Computed values

clean Ru(0001), reaction Ru(tmm)(CO)3 → C7H5O3Ru* + H* (by C-H scission; Ru(tmm)(CO)3 = tricarbonyl(trimethylenemethane)ruthenium) at a full inhibitor layer of methanesulfonic acid (bound by MeSO3H → CH3SO3* + ½ H2; 5.7 per nm²), surface cell area 1.57 nm²
functional: rev-vdW-DF2//r2SCAN+rVV10
remark: not checked against measurements; includes a rearrangement of the surface; the inhibitors move aside, over an unknown barrier
final-state energy with products adsorbed, relative to reactants at infinite separation: 2.12 eV

amorphous InGaZnO4 (cooled at 270 K/ps), O atom (bonded to 1 In and 2 Ga; 1.79 Å from the defect) at interstitial H (charge +1; as a hydroxyl; nearest metals Ga at 2.4 Å, Ga at 2.6 Å, In at 2.7 Å, In at 2.8 Å and Ga at 2.9 Å)
functional: HSE06 on r2SCAN geometries
remark: such values missed their lab check; a learned potential made the glass
¹⁷O NMR quadrupolar coupling parameter C_Q: 5.03 MHz

surface reaction AlHBr2_ads → AlBr2_ads + H_ads on single-crystal Mo(110)
functional: optB88-vdW//rev-vdW-DF2
remark: this method puts whole depositions too far uphill
reaction energy with each species adsorbed separately: -0.05 eV

H-covered AlN(0001)-2×2 with N adatoms, neutral In atom on Al's site, cell area 1.00 nm²
functional: RPBE//r2SCAN+rVV10
remark: r2SCAN+rVV10 missed its lab check
segregation energy from the fifth atomic layer to the top atomic layer (a covered site) (negative if favourable): -0.73 eV
segregation energy from the fifth atomic layer to the top atomic layer (a site that bears an adatom) (negative if favourable): -1.05 eV
segregation energy from the fifth atomic layer to the third atomic layer (negative if favourable): -1.08 eV

polar orthorhombic Hf0.5Zr0.5O2 (space group Pca2_1) with 3.12% of the cations replaced by Sc and 3.12% by P, zero stress, one Hf15Zr15ScPO64 special quasirandom structure (SQS)
functional: r2SCAN meta-GGA
remark: not checked against measurements
cell length a: 5.277 Å
unit-cell parameter b: 5.049 Å
c lattice parameter: 5.085 Å

tetragonal (P42/nmc) HfO2 with La on 6.25% of the cation sites and compensating vacancies on 1.56% of the O sites, clamped to the polar phase's (111) plane at -2% biaxial strain, in its own lowest orientation, one quasi-random Hf30La2O63 cell
functional: r2SCAN+rVV10
remark: this method missed its lab check; the tetragonal cell is distorted, and is tetragonal only on average
mean static k value at fixed strain: 31.8
strain-clamped static relative permittivity normal to the film, c axis at about 55° to the normal: 41.3
lowest eigenvalue of the clamped static dielectric tensor: 23.1
middle principal static relative permittivity at fixed strain: 25.7
ε_max^S (static, largest principal value): 46.5

amorphous SiO2 with 4.1 OH/nm², HfCl4 adsorbed on a full inhibitor layer of CF3COOH (bound by CF3COOH + OH* → C2O2F3* + H2O; 3.4 per nm²), less one molecule per cell,, surface cell area 1.45 nm²
functional: transition-state theory on ωB97M-V//r2SCAN+rVV10
remark: not checked against measurements; one patch of a glass that a learned potential made; the slab has a lower form; with estimated vibrations
Arrhenius activation energy Ea,des for desorption of the intact molecule, T = 250 °C: 1.05 eV
log10 k_des (k_des in s⁻¹) for desorption of the intact molecule at 150 °C: 5.2
log10 k_des (k_des in s⁻¹) for desorption of the intact molecule at 250 °C: 7.7
log10 k_des (k_des in s⁻¹) for desorption of the intact molecule at 350 °C: 9.3

gas-phase dissociative ionization e⁻ + BMe2Cl → BMeCl⁺ + CH3 + 2 e⁻
functional: r2SCAN-D4//ωB97X-D3(BJ)
remark: not checked against measurements
thermodynamic energy threshold E_thr at 0 K: 10.92 eV

the reaction Al(C2H5)F2* → Al(C2H5)F* + F* on Al-terminated RuAl(100)
functional: r2SCAN+rVV10//rev-vdW-DF2
remark: this method puts whole depositions too far uphill
reaction energy with each species adsorbed separately: 1.03 eV

GaAs(100)-(2×2), ending in As dimers with one H each, etch step *AsH + HF(g) → F (on 2 Ga) + *AsH-H (HF splitting its H-F bond), 1.28 nm² supercell
functional: r2SCAN+rVV10
new As–H bond length in the product: 1.52 Å

NH2/NH-terminated β-Si3N4(0001) (6.0 NH2/nm², 6.0 NH/nm²), etch step (*N)2(*NH)SiF + HF(g) → (*N)2SiF2···*NH2 (HF adding across the Si-N back bond (to *NH); biaxially strained by -4%), cell area 1.38 nm²
functional: r2SCAN+rVV10
remark: this method missed its lab check on barriers; a lower path may exist
activation energy from the adsorbed state: 1.35 eV
transition state energy ETS referenced to the free reactants: 0.83 eV
reverse activation barrier: 0.61 eV

gas-phase reaction GaMeF2 → GaMeF + F
functional: ωB97M-V//PBE0-D3(BJ)
remark: not checked against measurements
bond dissociation enthalpy (BDE) at 298 K: 531.2 kJ mol⁻¹
ΔG_rxn at 298 K and 1 bar: 490 kJ mol⁻¹
ΔG_rxn at 500 K and 1 bar: 461 kJ mol⁻¹
ΔG_rxn at 700 K and 1 bar: 432 kJ mol⁻¹

Y-substituted wurtzite Al0.67Sc0.33N (8.33% cation-site substitution), (0001) film with εxx = εyy = -1% in the film plane, one Al28Sc16Y4N48 SQS supercell, all dipoles reversed together via the layered hexagonal structure
functional: r2SCAN meta-GGA
remark: not checked against measurements
barrier height for polarization switching: 299.2 meV per formula unit
energy difference between the reversed and initial states at fixed dopant positions: 5.1 meV per formula unit

gas-phase dissociative ionization e⁻ + MoOCl(NMe2) → MoCl(NMe2) + O⁺ + 2 e⁻
functional: ωB97M-V//ωB97X-D3(BJ)
remark: not checked against measurements; a ground state's spin is unsure
thermodynamic energy threshold E_thr at 0 K: 20.23 eV

[Cu(C3H10N2)(H2O)3]2+ (solvent: water), square pyramidal, doublet, ligand bound by 2 amine N; ligand, in any protonation state: 1,3-diaminopropane
functional: ωB97M-V/SMD//B3LYP-D4 with no outer waters
remark: a structure keeps a stray imaginary mode
ligand amine N–Cu Wiberg bond order: 0.29
min. Cu–O(aqua) Wiberg bond order (WBO): 0.07
largest Cu–water Wiberg bond order: 0.15

gaseous LaS, name: lanthanum monosulfide
functional: ωB97M-V//ωB97X-D3(BJ)
remark: not checked against measurements
ionization energy without geometry relaxation: 5.50 eV
adiabatic IP: 5.43 eV
EA (vertical): 1.34 eV
electron affinity E(optimized neutral) − E(optimized anion): 1.37 eV
VDE (anion): 1.41 eV